Crystal & Space group & Functional & Result & experiment \\
\hline
Ca3Mn2Ni7 & R-3m & r²SCAN & density 5.89 g/cm3; energy relative to competing phases 33 meV per atom; cohesive energy 3.92 eV atom⁻¹; electronic density of states at the Fermi level N(EF) 0.67 per eV per atom & - \\
Au2MnSn & Fm-3m & GGA-PBE & density 12.41 g/cm3; energy relative to competing phases 117 meV per atom; cohesive energy 3.30 eV atom⁻¹; electronic density of states at the Fermi level N(EF) 0.30 per eV per atom & - \\
CuScS2 & P-3m1 & r²SCAN & density 4.27 g/cm3; energy relative to competing phases 95 meV per atom; cohesive energy 4.86 eV atom⁻¹ & - \\
VClF & Pmma & r2SCAN+U & density 3.24 g/cm3 & - \\
Ta2WB5 & Amm2 & GGA-PBE & density 12.65 g/cm3; energy relative to competing phases 10 meV per atom; cohesive energy 7.57 eV atom⁻¹; electronic density of states at the Fermi level N(EF) 0.19 per eV per atom & - \\
B32 LiIn & - & r²SCAN & density 5.08 g/cm3; cohesive energy 2.35 eV atom⁻¹; electronic density of states at the Fermi level N(EF) 0.16 per eV per atom & density = 5.158 g/cm³ (single crystal, 293 K) \\
LiGaS2 & Pna2_1 & r²SCAN & density 2.91 g/cm3; energy relative to competing phases -103 meV per atom; cohesive energy 3.77 eV atom⁻¹ & density = 2.94 g/cm³ (calculated X-ray density) \\
KPF6 & R-3 & r2SCAN+rVV10 & density 3.09 g/cm3; cohesive energy 4.29 eV atom⁻¹ & KPF6 (phase not stated): density = 2.55 g/cm³ (298 K) \\
IrPtAl2 & Fm-3m & r²SCAN & density 13.13 g/cm3; cohesive energy 5.93 eV atom⁻¹; electronic density of states at the Fermi level N(EF) 0.591 per eV per atom & - \\
K2BiCl6 & P21/c & r²SCAN & density 3.01 g/cm3; cohesive energy 2.84 eV atom⁻¹ & - \\
Fe2OF4·4H2O & C2/m & r2SCAN+U+rVV10 & density 2.83 g/cm3 & - \\
BeV4O8 & F-43m & r2SCAN+U & density 4.40 g/cm3; energy relative to competing phases 148 meV per atom & - \\
CaAuN & P42/mmc & r²SCAN & density 7.93 g/cm3; energy relative to competing phases 204 meV per atom; electronic density of states at the Fermi level N(EF) 0.061 per eV per atom & - \\
Cs2Cr3SbTe2 & Amm2 & r²SCAN & density 4.99 g/cm3; energy relative to competing phases 89 meV per atom; cohesive energy 2.89 eV atom⁻¹ & - \\
EuRhSi & P4/nmm & GGA-PBE & density 7.66 g/cm3; energy relative to competing phases -15 meV per atom; cohesive energy 4.94 eV atom⁻¹; electronic density of states at the Fermi level N(EF) 0.67 per eV per atom & - \\
NSe2Br3 & P2_1/m & r2SCAN+D4 & density 3.63 g/cm3; energy relative to competing phases 294 meV per atom & - \\